Simulation summary

With r2SCAN meta-GGA, we obtain for MnScN₂ [I4₁/amd, No. 141] a highest magnetic moment on any atom of 3.20 Bohr magnetons, a saturation magnetisation μ_0M_s of 0.00 T, a magnitude of the spin polarisation P at the Fermi energy of 0.0 % and a lowest energy among non-FM spin configurations, referenced to FM of -113 meV per magnetic atom.
With r2SCAN meta-GGA, we obtain for NaSr2AuO4 [P4/mmm] a crystallographic density Dx of 6.46 g/cc, a formation energy ΔEcp relative to the most competing phases of -23 meV atom⁻¹ and a cohesive energy of 4.43 eV/atom.